First-principles data

When MgHg4SeTe4(010) surface in Imm2 (4.6-Å-thick slab) is calculated with DFT-HSE06, the calculated min. direct gap is 1.768 eV. When CsLi2BiBr6 in R-3 is calculated with r2SCAN+rVV10, the calculated min. direct gap is 3.857 eV. We ran GW (G0W0@r2SCAN) on NaLiTe(100) surface in P4/nmm (11.2-Å-thick slab) and found that its calculated min. direct gap is 3.803 eV. When KAuC2(110) surface in P4/mmm (12.0-Å-thick slab) is calculated with HSE12, the calculated min. direct gap is 3.220 eV. When Fr5HF4(100) surface in I4/m (9.7-Å-thick slab) is calculated with DFT-r2SCAN, the calculated min. direct gap is 3.242 eV. We ran MS-B86bl on SiSn(001) surface in P4322 (H-capped slab of thickness 7.4 Å) and found that its calculated min. direct gap is 1.872 eV. We ran DFT-HSE06 on La2NiZnO6(11-20) surface in R-3 (8.2-Å-thick slab) and found that its calculated min. direct gap is 1.774 eV. We ran DFT-PBEsol on BeSnSb2 in I-42d (remark: doubtful: the gap is so narrow that the bands may be crossed or inverted) and found that its calculated min. direct gap is 0.313 eV.